compound  case  theory  remark  result
N at the coincidence interface of Ru(0001) with bcc Ta(110)  solute in its most stable interstice, coverage 1 atom per 0.76 nm², 6 surface cells matched to 5, twisted by 19.5°, Ta lattice strained 0.2% and -1.8%  DFT-r2SCAN  not checked against measurements; an idealized interface, with no sites tried inside the Ta  energy change on moving the solute from an interstitial site in bulk Ru to the segregation site -3.80 eV
H at the (11-22)[1-100] symmetric tilt grain boundary in hcp Ru  one solute atom per 0.95 nm²  DFT-r2SCAN  this method missed its lab check  solute trapping energy at the most stable trap site relative to an interstitial site in bulk Ru, negative if trapped -0.10 eV
interfacial O at coincident Ru(0001)/TaN(0001) (WC type, N-terminated)  area per solute 1.01 nm², supercell with 16:13 surface cells, rotation angle 13.9°, in-plane strains in TaN of 2.2% and 2.2%  RPBE  not checked against measurements; an idealized interface, with no sites tried inside the TaN  solute trapping energy at the most stable trap site relative to an interstitial site in bulk Ru, negative if trapped -2.14 eV
C at the coincidence interface of Ru(0001) with O-terminated α-quartz SiO2(0001)  one solute atom per 0.82 nm², matched at 13:4 surface cells, rotated by 13.9°, SiO2 strained by -0.9% and -0.9%  DFT-r2SCAN  not checked against measurements; an idealized interface, with no sites tried inside the SiO2  solute trapping energy at the most stable trap site relative to an interstitial site in bulk Ru, negative if trapped -1.15 eV
nitrogen segregated at the Ru(0001)∥TiN(001) coincidence interface  most stable interstitial site, solute density one per 1.01 nm², cells matched 16:11 at the surfaces, in-plane twist 4.3°, TiN strains 3.1% and -0.2%  DFT-r2SCAN  not checked against measurements; an idealized interface, with no sites tried inside the TiN  energy change on moving the solute from an interstitial site in bulk Ru to the segregation site -1.27 eV
carbon at the coincidence-lattice interface between Ru(0001) and the N-terminated (000-1) face of wurtzite-structure AlN  area per solute 0.76 nm², supercell with 4:3 surface cells, rotation angle 30°, in-plane strains in AlN of 0.5% and 0.5%  DFT-PBEsol  not checked against measurements; an idealized interface, with no sites tried inside the AlN  solute trapping energy at the most stable trap site relative to an interstitial site in bulk Ru, negative if trapped -0.59 eV